Simulation summary

1. diamond cubic silicon, O at an interstitial site adjacent to Zn on a lattice site, charge -1, spin 1/2, about Cs symmetry, nucleus: Si with 4 Si at 2.32 to 2.37 Å, 2.32 Å from the atom with the most spin, mean of 2 alike: PBEsol on HSE06 geometries (remark: the isotropic part lacks core polarization) isotropic ²⁹Si hyperfine coupling a -20.0 MHz, axial ²⁹Si hyperfine coupling b (A∥ = a + 2b) -2.45 MHz